Computed values

r2SCAN meta-GGA predicts that ordered Mg0.5Zn0.5O in C2/m has a volume of 9.5 Å³/atom. PET-OMat-S (machine-learned potential) gives Cs4CdPb3Br12 in Im-3m a volume of 41.3 Å³/atom. MACE-MPA-0 (machine-learned potential) predicts that ZrPtSi2 in Pmma has a volume of 16.5 Å³/atom. PET-MAD-S 1.6 (machine-learned potential) predicts that ordered ZnSe0.25S0.5Te0.25 in Amm2 has a volume of 22.5 Å³/atom.